Computed values

* Pb2BiLiO6 in R3, No. 146, (0001)-plane biaxial strain: -1.5%: GLLB-SC (remark: doubtful) electron effective mass 4.47 m_e
* BiSbSeTe2, isolated sheet, isotropic in-plane strain of +3%: PBEsol electron effective mass 0.08 m_e
* ZnSc2SiO6 in I4/m: LDA electron effective mass 1.33 m_e
* InSc3N4 in R-3m, No. 166: PBEsol electron effective mass 0.42 m_e
* MgZnGa4O8 in F-43m: mBJ electron effective mass 0.36 m_e
* BaSrHf2O6 in R3m: LDA electron effective mass 0.46 m_e
* W2SSe3, sheet, -0.8% uniaxial strain in its plane, at right angles to a shortest lattice vector: PBEsol (remark: doubtful) electron effective mass 0.50 m_e
* ScGa2In3N6 in C2/m, +3% uniaxial strain along [001], other dimensions held: r²SCAN electron effective mass 0.14 m_e
* Ge2N2O in Imm2, No. 44, uniaxial strain ε = +3% along [010]: PBEsol+D3(BJ) electron effective mass 0.33 m_e
* In2BiYO6 in P-3m1, No. 164, (0001)-plane biaxial strain: +4.5%: PBE electron effective mass 0.62 m_e
* PdNa2C2 in P-3m1, No. 164, (0001)-plane biaxial strain: +2.4%, cell clamped out of plane: WC electron effective mass 0.23 m_e
* 24R-ZnS in R3m, No. 160, uniaxial strain ε = +1% along [0001]: PBEsol electron effective mass 0.17 m_e [lab value: unstrained ZnS (phase not stated): electron mass = 0.28 m_e (300 K)]
* SnHfCd4O8 in P2/m, No. 10: r²SCAN electron effective mass 0.22 m_e
* Au2IBr in I4_1md, No. 109: PBE+D3(BJ) electron effective mass 0.20 m_e
* ScGa2Al3N6 in P3m1: LDA electron effective mass 0.95 m_e
* Cd5S3Se2 in R3m, +0.75% uniaxial strain along [0001]: PBE+D4 electron effective mass 0.09 m_e